Calculated properties

[r²SCAN+rVV10] clean Ge(111)-(2×2) adatom reconstruction, neutral Al atom on Ge's site, 1.66 nm² cell: mean length of the Al atom's bonds to the host (in an adatom's place) = 2.58 Å, mean length of the Al atom's bonds to the host (in the top atomic layer (a site that bears an adatom)) = 2.56 Å, mean Al–host bond length in the top atomic layer (a threefold site) = 2.44 angstrom, mean Al–host bond length with Al one atomic layer below the topmost layer = 2.48 angstrom, average bond distance ⟨r⟩ to the surrounding host atoms for Al in the third atomic plane = 2.43 angstrom, mean distance from aluminum in the sixth atomic layer to its bonded host neighbours = 2.45 angstrom